## additional ruthenium atom in the amorphous Ta50C25N25 matrix, relaxed from the largest voids, mean over sites
r2SCAN meta-GGA results
remark: this method missed its lab check; a learned potential made the glass; the glass settled further at some sites; single hops understate the barrier to diffusion
lowest hopping barrier (single jump): 1.99 eV
solution energy at the saddle point of the lowest-barrier hop, relative to bulk Ru: 2.37 eV

## additional tungsten atom in the amorphous Ni60Nb40 matrix, relaxed from the largest voids, mean over sites
PBEsol on r2SCAN geometries results
remark: the same calculation in r2SCAN missed its lab check; a learned potential made the glass; other atoms move most in some hops; single hops understate the barrier to diffusion
lowest hopping barrier (single jump): 1.67 eV

## additional tungsten atom in the amorphous Ta4N5 matrix, relaxed from the largest voids, mean over sites
r2SCAN meta-GGA results
remark: this method missed its lab check; a learned potential made the glass; the glass settled further at some sites; single hops understate the barrier to diffusion
lowest hopping barrier (single jump): 1.89 eV
solution energy at the saddle point of the lowest-barrier hop, relative to bulk W: 3.32 eV

## an extra Rh atom in amorphous Ta75Si25, relaxed from the largest voids, mean over sites
RPBE on r2SCAN geometries results
remark: the same calculation in r2SCAN missed its lab check; a learned potential made the glass; single hops understate the barrier to diffusion
lowest hopping barrier (single jump): 1.03 eV
solution energy at the saddle point of the lowest-barrier hop, relative to bulk Rh: 0.90 eV

## additional titanium atom in the amorphous MoN matrix, relaxed from the largest voids, mean over sites
PBEsol on r2SCAN geometries results
remark: the same calculation in r2SCAN missed its lab check; a learned potential made the glass; single hops understate the barrier to diffusion
lowest hopping barrier (single jump): 1.46 eV
solution energy at the saddle point of the lowest-barrier hop, relative to bulk Ti: -1.02 eV

## additional rhodium atom in the amorphous TiN matrix, relaxed from the largest voids, mean over sites
r2SCAN meta-GGA results
remark: this method missed its lab check; a learned potential made the glass; single hops understate the barrier to diffusion
lowest hopping barrier (single jump): 1.68 eV
solution energy at the saddle point of the lowest-barrier hop, relative to bulk Rh: 2.17 eV

## additional sodium atom in the amorphous TiSi matrix, relaxed from the largest voids, mean over sites
r2SCAN meta-GGA results
remark: this method missed its lab check; a learned potential made the glass; single hops understate the barrier to diffusion
lowest hopping barrier (single jump): 1.60 eV
solution energy at the saddle point of the lowest-barrier hop, relative to bulk Na: 3.38 eV

## an extra Li atom in amorphous TaN, relaxed from the largest voids, mean over sites
PBEsol on r2SCAN geometries results
remark: the same calculation in r2SCAN missed its lab check; a learned potential made the glass; the glass settled further at some sites; single hops understate the barrier to diffusion
lowest hopping barrier (single jump): 1.48 eV
solution energy at the saddle point of the lowest-barrier hop, relative to bulk Li: 0.67 eV

## additional magnesium atom in the amorphous Ti42Si8N50 matrix, relaxed from the largest voids, mean over sites
r2SCAN meta-GGA results
remark: this method missed its lab check; a learned potential made the glass; single hops understate the barrier to diffusion
lowest hopping barrier (single jump): 1.49 eV
solution energy at the saddle point of the lowest-barrier hop, relative to bulk Mg: 0.94 eV

## an extra Al atom in amorphous Pd80Si20, relaxed from the largest voids, mean over sites
PBEsol on r2SCAN geometries results
remark: the same calculation in r2SCAN missed its lab check; a learned potential made the glass; other atoms move most in some hops; single hops understate the barrier to diffusion
lowest hopping barrier (single jump): 0.64 eV

## an extra Ir atom in amorphous Ni50Zr50, relaxed from the largest voids, mean over sites
r2SCAN meta-GGA results
remark: this method missed its lab check; a learned potential made the glass; single hops understate the barrier to diffusion
lowest hopping barrier (single jump): 0.93 eV

## additional potassium atom in the amorphous Ta2N matrix, relaxed from the largest voids, mean over sites
RPBE on r2SCAN geometries results
remark: the same calculation in r2SCAN missed its lab check; a learned potential made the glass; single hops understate the barrier to diffusion
lowest hopping barrier (single jump): 2.65 eV
solution energy at the saddle point of the lowest-barrier hop, relative to bulk K: 6.11 eV

## additional gold atom in the amorphous WN matrix, relaxed from the largest voids, mean over sites
PBEsol on r2SCAN geometries results
remark: the same calculation in r2SCAN missed its lab check; a learned potential made the glass; the glass settled further at some sites; some hops end in hardly any well; single hops understate the barrier to diffusion
lowest hopping barrier (single jump): 1.82 eV
solution energy at the saddle point of the lowest-barrier hop, relative to bulk Au: 2.69 eV

## an extra Ru atom in amorphous Ru37Ta37N26, relaxed from the largest voids, mean over sites
PBEsol on r2SCAN geometries results
remark: the same calculation in r2SCAN missed its lab check; a learned potential made the glass; single hops understate the barrier to diffusion
lowest hopping barrier (single jump): 1.46 eV
solution energy at the saddle point of the lowest-barrier hop, relative to bulk Ru: 2.47 eV

## additional titanium atom in the amorphous Ti47N33O20 matrix, relaxed from the largest voids, mean over sites
PBEsol on r2SCAN geometries results
remark: the same calculation in r2SCAN missed its lab check; a learned potential made the glass; single hops understate the barrier to diffusion
lowest hopping barrier (single jump): 1.40 eV
solution energy at the saddle point of the lowest-barrier hop, relative to bulk Ti: 0.18 eV

## additional ruthenium atom in the amorphous TiN matrix, relaxed from the largest voids, mean over sites
PBEsol on r2SCAN geometries results
remark: the same calculation in r2SCAN missed its lab check; a learned potential made the glass; the glass settled further at some sites; single hops understate the barrier to diffusion
lowest hopping barrier (single jump): 1.82 eV
solution energy at the saddle point of the lowest-barrier hop, relative to bulk Ru: 2.57 eV